Computed values

chalcopyrite cadmium silicon arsenide, +1% [001] uniaxial strain by r2SCAN → theoretical electronic band gap 1.08 eV; vs measured: unstrained CdSiAs2 (chalcopyrite, I-42d): band gap 1.55 eV
Ba2TlVO6 (barium thallium vanadium oxide) (#148) by PET-OMAD-S (machine-learned potential) (remark: doubtful: the cell is unstable against strain in DFT) → G_VRH 23.94 GPa, E_Hill 67.82 GPa, elastic tensor component C11 167.8 GPa, elastic tensor component C12 136.8 GPa, elastic tensor component C13 99.00 GPa, elastic tensor component C33 210.8 GPa